DFT results

DFT-r2SCAN run on amorphous InGaZnO4 with a low mass density of 5.53 g cm⁻³, Zn atom (bonded to 5 O at 1.91 to 2.43 Å), quenched structure 7, no defects (remark: such values missed their lab check; a learned potential made the glass; the sign means little, as η is near 1) finished: quadrupole coupling C_Q of ⁶⁷Zn = -26.6 MHz, field-gradient asymmetry η = 0.99
r2SCAN with semicore states run on amorphous InZnO_x (In/Zn = 1/5), Zn atom (bonded to 4 O at 1.92 to 2.11 Å), quenched structure 1, no defects (remark: such values missed their lab check; a learned potential made the glass) finished: quadrupole coupling C_Q of ⁶⁷Zn = 30.3 MHz